First-principles data

compound  symmetry  case  functional  remark  result
reaction cyclo[C(CH2CH3)(O)CHCHCHCHCH]* → PhEt* + O* on Ru(0001)  -  PhEt: ethylbenzene  rev-vdW-DF2  this method missed its lab check  activation barrier relative to the adsorbed reactant 0.35 eV
tetragonal Ta2Se8I  I422, tetragonal  r2SCAN structure  HSE06 + Boltzmann transport with a constant relaxation time  the same calculation in r2SCAN missed its lab check on Hall coefficients for a constant mean free path; without dispersion, so weakly bound layers or chains may lie too far apart; this method found a gap on its coarse mesh, which may be false; the mean Hall coefficient's sign depends on the scattering that is assumed; may not be converged; so anisotropic that a polycrystal's value can lie far from the mean; numerically unsure, as it hardly conducts in one direction  ordinary low-field Hall coefficient R_H for B ∥ a at 295 K (negative for electrons) 19.7 ×10⁻¹⁰ m³/C; low-field ordinary Hall coeff. (295 K, B ∥ c, n-type negative) -175 ×10⁻¹⁰ m³/C; direction-averaged ordinary low-field Hall coefficient R_H at 295 K (negative for electrons) -45.3 ×10⁻¹⁰ m³/C
alpha-GeTe  R3m, rhombohedral  substitutional arsenic on the tellurium site (AsTe), with the pure elements as reservoirs  HSE06  not checked against measurements  defect formation energy with E_F halfway between the VBM and CBM 0.21 eV; most stable charge state with the Fermi level at midgap -1 e; defect formation energy at the valence band maximum (q = -1) 0.58 eV
gaseous 1,5-cyclooctadiene (cod)  -  C atom (bonded to 2 H and 2 C; one of 4 alike), isolated molecule  r²SCAN ΔSCF on r²SCAN+rVV10 geometries  -  C 1s CEBE (vs. vacuum, calibrated to one measured line) 290.46 eV; C 1s CLS relative to C coordinated to 4 H in an isolated CH4 molecule -0.38 eV; initial-state component of the C 1s binding energy shift with respect to C coordinated by 4 H atoms in gaseous CH4 0.55 eV; C 1s BE shift due to final-state effects, referenced to C with 4 bonded H neighbors in CH4 vapor -0.93 eV
hafnon (HfSiO4)  -  silicon vacancy (VSi), charge +1, spin 3/2, about Cs symmetry, nucleus: Si with 5 O at 1.65 to 1.78 Å, part of the defect, 3.28 Å from the atom with the most spin  DD-PBE0 on HSE06 geometries  this charge is never the stable one; a lower, rearranged state exists; the state is in doubt; the ground state is unsure  net spin within the atom's Voronoi cell -0.017 electrons
clean (001) surface of GaAs in the c(4×4)β structure  -  neutral In atom on Ga's site, 1.28 nm² cell  HSE06-D3(BJ)//r²SCAN+rVV10  r2SCAN+rVV10 missed its lab check  segregation energy from the ninth atomic layer to the third atomic layer (negative if favourable) -0.25 eV; segregation energy from the ninth atomic layer to the fifth atomic layer (negative if favourable) -0.04 eV; segregation energy from the ninth atomic layer to the seventh atomic layer (negative if favourable) -0.05 eV
a-InGaZnO (In:Ga:Zn = 4:1:1)  -  Ga atom (bonded to 4 O; 3.63 Å from the defect) at an O vacancy (charge +2; the missing O was bonded to 3 In and 1 Zn; nearest metals In at 2.3 Å, In at 2.4 Å, In at 2.4 Å, Zn at 2.7 Å and Ga at 3.6 Å)  r2SCAN  not checked against measurements; a learned potential made the glass; includes a lasting rearrangement of the glass; without the cell's charged background, about 0.2 eV higher per unit of positive charge; with the core hole its sign may differ  initial-state gallium 1s core-electron binding energy minus its mean value in the film without defects -0.25 eV; initial-state chemical shift of the Ga 1s XPS binding energy from the same atom's defect-free value 0.05 eV
model SiOCH: methylated a-SiO2, 2.8 Si-CH3 nm⁻², 1.4 OH nm⁻²  -  reaction O-H* + Ru(EtCp)(NC4H4) → O-Ru(EtCp)* + pyrrole (Ru(EtCp)(NC4H4) = (ethylcyclopentadienyl)(pyrrolyl)ruthenium) at a full inhibitor layer of acetic acid (bound by AcOH + OH* → C2H3O2* + H2O; 0.7 per nm²), 1.45 nm² cell, gas at 10 Pa  transition-state theory on optB88-vdW//r²SCAN+rVV10  not checked against measurements; no saddle was found; one patch of a glass that a learned potential made; the products lie above the transition state; the slab may have a lower form; with estimated vibrations  common logarithm of the net per-site reaction rate in s⁻¹ at 150 °C, competition from other reactions ignored -9.6; common logarithm of the net per-site reaction rate in s⁻¹ at 250 °C, competition from other reactions ignored -7.1; common logarithm of the net per-site reaction rate in s⁻¹ at 350 °C, competition from other reactions ignored -5.4